amorphous InGaZnO_x (In/Ga/Zn molar ratio 1/1/4), Zn atom (bonded to 4 O; 2.73 Å from the defect) at interstitial H (charge -1; as H on metal; nearest metals In at 1.8 Å, Ga at 2.4 Å, Zn at 2.6 Å, Zn at 2.7 Å and Ga at 3.3 Å) by HSE06 on r2SCAN geometries (remark: such values missed their lab check; a learned potential made the glass; usually not the lowest form at this charge) → ⁶⁷Zn NMR quadrupolar coupling parameter C_Q 28.4 MHz
InGaZnO4 (amorphous, low density, 5.53 g/cm³), Zn atom (with a share of the trapped electrons; neighbours O at 1.94, 1.98 and 2.13 Å; nearest metal In at 2.52 Å; 2.7 Å from the defect) at an O vacancy holding one H (charge -1; as H on metal; the missing O was bonded to 1 In, 2 Ga and 1 Zn; nearest metals Ga at 1.8 Å, In at 2.5 Å, Ga at 2.5 Å, Zn at 2.7 Å and Zn at 2.9 Å) by HSE06 on r2SCAN geometries (remark: such values missed their lab check; a learned potential made the glass; it may ionize in a larger cell; metals trap two of the electrons, and in HSE06 such forms are almost never as stable as charge +1; includes a lasting rearrangement of the glass) → ⁶⁷Zn NMR quadrupolar coupling parameter C_Q -23.0 MHz, asymmetry parameter η of the electric field gradient tensor 0.55
amorphous InGaZnO_x (In/Ga/Zn molar ratio 1/1/2), Zn atom (bonded to 4 O at 1.91 to 2.23 Å), pristine, quenched model 1 by r²SCAN (remark: such values missed their lab check; a learned potential made the glass) → ⁶⁷Zn NMR quadrupolar coupling parameter C_Q 31.3 MHz, asymmetry parameter η of the electric field gradient tensor 0.25
amorphous InGaZnO_x (In/Ga/Zn molar ratio 1/3/6), Zn atom (bonded to 4 O at 1.93 to 2.04 Å), pristine, quenched model 1 by LAK on r2SCAN geometries (remark: such values missed their lab check; a learned potential made the glass) → ⁶⁷Zn NMR quadrupolar coupling parameter C_Q -15.2 MHz
amorphous InGaZnO_x (In/Ga/Zn molar ratio 2/1/2), Zn atom (bonded to 5 O at 1.93 to 2.23 Å), pristine, quenched model 3 by LAK on r2SCAN geometries (remark: such values missed their lab check; a learned potential made the glass) → ⁶⁷Zn NMR quadrupolar coupling parameter C_Q 36.3 MHz
amorphous Ga-Zn oxide (Ga:Zn = 1:5), Zn atom (bonded to 3 O; 3.78 Å from the defect) at interstitial H (charge +1; as a hydroxyl; nearest metals Zn at 2.4 Å, Zn at 2.6 Å, Zn at 2.6 Å, Zn at 3.0 Å and Ga at 3.0 Å) by r²SCAN (remark: such values missed their lab check; a learned potential made the glass) → ⁶⁷Zn NMR quadrupolar coupling parameter C_Q 46.7 MHz, asymmetry parameter η of the electric field gradient tensor 0.65
amorphous In-Zn mixed oxide with a molar In-to-Zn ratio of 1:1, Zn atom (bonded to 4 O; 3.75 Å from the defect) at an O vacancy (charge 0; the missing O was bonded to 1 In and 3 Zn; nearest metals In at 1.7 Å, Zn at 1.7 Å, Zn at 1.7 Å, Zn at 2.6 Å and Zn at 3.3 Å) by LAK on r2SCAN geometries (remark: such values missed their lab check; a learned potential made the glass) → ⁶⁷Zn NMR quadrupolar coupling parameter C_Q -19.1 MHz
amorphous In-Ga-Zn oxide (In:Ga:Zn = 4:2:3), Zn atom (bonded to 4 O; 3.77 Å from the defect) at an O vacancy holding one H (charge +1; as H on metal; the missing O was bonded to 1 In, 1 Ga and 1 Zn; nearest metals Ga at 1.9 Å, Zn at 2.3 Å, In at 2.6 Å, Zn at 3.0 Å and In at 3.5 Å) by r²SCAN (remark: such values missed their lab check; a learned potential made the glass) → ⁶⁷Zn NMR quadrupolar coupling parameter C_Q 17.0 MHz, asymmetry parameter η of the electric field gradient tensor 0.50
amorphous Ga-Zn mixed oxide with a molar Ga-to-Zn ratio of 1:2, Zn atom (bonded to 4 O; 2.52 Å from the defect) at an O vacancy holding one H (charge +1; as H on metal; the missing O was bonded to 4 Zn; nearest metals Zn at 1.8 Å, Zn at 2.0 Å, Zn at 2.5 Å, Zn at 3.0 Å and Ga at 3.0 Å) by HSE06 on r2SCAN geometries (remark: such values missed their lab check; a learned potential made the glass) → ⁶⁷Zn NMR quadrupolar coupling parameter C_Q 32.7 MHz
amorphous In-Ga-Zn oxide (In:Ga:Zn = 1:2:1), Zn atom (bonded to 4 O; 3.47 Å from the defect) at an O vacancy (charge 0; the missing O was bonded to 1 In, 2 Ga and 1 Zn; nearest metals Ga at 1.6 Å, In at 1.6 Å, Zn at 1.9 Å, Ga at 3.2 Å and Ga at 3.2 Å) by r²SCAN (remark: such values missed their lab check; a learned potential made the glass; includes a lasting rearrangement of the glass) → ⁶⁷Zn NMR quadrupolar coupling parameter C_Q 18.2 MHz, asymmetry parameter η of the electric field gradient tensor 0.56
amorphous In-Zn oxide (In:Zn = 1:3), Zn atom (bonded to 4 O at 1.90 to 2.10 Å), defect-free, quenched sample 3 by r²SCAN (remark: such values missed their lab check; a learned potential made the glass; the sign means little, as η is near 1) → ⁶⁷Zn NMR quadrupolar coupling parameter C_Q -18.3 MHz, asymmetry parameter η of the electric field gradient tensor 0.98
amorphous InGaZnO_x (In/Ga/Zn molar ratio 2/1/3), Zn atom (bonded to 4 O at 1.90 to 2.04 Å), pristine, quenched model 2 by LAK on r2SCAN geometries (remark: such values missed their lab check; a learned potential made the glass) → ⁶⁷Zn NMR quadrupolar coupling parameter C_Q -18.4 MHz